r²SCAN+rVV10 predicts that C5H6CoO4 (P2/c) has a H–C nearest-neighbor distance of 1.09 Å, a C–O nearest-neighbor distance of 1.26 Å and a Co–O nearest-neighbor distance of 1.94 Å.
r²SCAN+rVV10 predicts that BaCaTe2 (I41/amd) has a volume per atom of 37.9 Å^3/atom.
r²SCAN+rVV10 predicts that C6H8Br2HgN2 (P-1) has a computed smallest direct gap including spin–orbit coupling (SOC) of 3.05 eV.
DFT-r2SCAN gives Pt8Au (Immm) an electronic density of states at the Fermi level N(EF) of 1.52 per eV per atom.